First-principles data

According to B2GP-PLYP-D3(BJ)//ωB97X-D3(BJ), the gas-phase dissociative ionization e⁻ + Mg(OH)(dmap) → Mg(dmap) + OH⁺ + 2 e⁻ (dmap: 1-dimethylamino-2-propoxo) (remark: not checked against measurements) has a thermochemical threshold at 0 K of 17.84 eV. According to r2SCAN+rVV10, the band of the symmetric C-H stretch of CH3 bonded to Ga (2 modes per cell) at the reacting site before the step O-GaMe2* + H2O → O-GaMe(OH)* + CH4 (earlier: GaMe3 binds at O-H and loses Me as CH4) on amorphous InGaZnO4 slab bearing 6.9 OH per square nanometer of surface (cell covering 1.2 square nanometres) (remark: one small patch, and a learned potential made the glass) has an average length of the bonds undergoing the stretching vibration of 1.094 Å and a longitudinal interatomic force constant (Cartesian IFC) of the bond of 30.2 eV/Å².